{"compound": "HgZn4S2Te3", "space_group": "Cm", "system": "neutral Hg-on-Zn antisite (site 2 of 4), 30-atom cell, from the pure elements", "method": "AM05", "remark": "doubtful: it includes the strain energy of another functional's geometry", "E_form [eV]": 0.47}
{"compound": "VTaC2 (vanadium tantalum carbide)", "space_group": "P3", "system": "neutral vanadium vacancy (Vac_V) (6-fold site), 36-atom cell, from the pure elements", "method": "r²SCAN", "E_form [eV]": 5.60}
{"compound": "Cd8SeTe7", "space_group": "R3m", "system": "neutral Te vacancy (V_Te) (site 7 of 7), 48-atom cell, from the pure elements", "method": "revTPSS", "remark": "doubtful: it includes the strain energy of another functional's geometry", "E_form [eV]": 2.51}
{"compound": "AlSr2GeAs", "space_group": "P-1", "system": "neutral Sr vacancy (V_Sr) (8-fold site), 30-atom cell, from the pure elements", "method": "GGA-PBEsol", "E_form [eV]": 3.30}